DD-r2SCANH with spin-orbit coupling run on GaF3 (R-3, no. 148) finished: computed E_gap = 12.28 eV; vs observed: GaF3 (R-3c): band gap = 9.8 eV
r²SCAN run on fluorite-type CoH2 finished: ρ = 6.06 g/cm³, decomposition energy ΔE_d (compound minus competing phases) = 148 meV/atom, cohesive energy E_c = 2.98 eV atom⁻¹, density of states at the Fermi level = 0.35 per eV per atom